When a nearest-neighbor Y_Hf–Al_Hf pair in monoclinic hafnium(IV) oxide (charge -1, spin 1/2, about C1 symmetry, nucleus: O with 3 Hf at 2.04 to 2.13 Å, 4.9 Å from the atom with the most spin) is calculated with hybrid DFT (HSE06) (remark: this charge is never the stable one; the sign means little, as η is near 1), the ¹⁷O NQCC is -0.67 MHz and the ηQ is 0.98.
We ran r2SCAN on HSE06 geometries on a nearest-neighbor Ga_Al–C_O pair in sapphire (aluminum(III) oxide) (charge +3, spin 1/2, about C1 symmetry, nucleus: O with 3 Al at 1.84 to 1.96 Å and 1 Ga at 1.91 Å, 2.58 Å from the atom with the most spin) and found that its ¹⁷O NQCC is 3.10 MHz and its N↑ − N↓ in the atom's Voronoi cell is 0.052 electrons.